DFT results

* interstitial O near the interface of amorphous Al2O3 on amorphous In3GaZn2O8, 6.2 Å into the amorphous In3GaZn2O8 from interface 2, bonded to 1 In + 2 O at charge +2, bonded to 2 In + 1 Zn at charge -2: HISS (remark: one site in one model; a metastable level in HSE06; not converged with the cell's size; the same calculation in HSE06 missed its lab check) ε(+2/+1) − E_VBM, a-In₃GaZn₂O₈ 1.50 eV
* Zn_Hf point defect close to the interface of amorphous HfO₂ on amorphous In₃GaZn₂O₈, layer: amorphous HfO₂, distance from interface 1: 5.4 Å, bonded atoms: 6 O: TASK (remark: one site in one model; involves a charge at which the stack's own anions bond to each other; the same calculation in HSE06 missed its lab check) ε(0/-2) − E_VBM, a-In₃GaZn₂O₈ 0.23 eV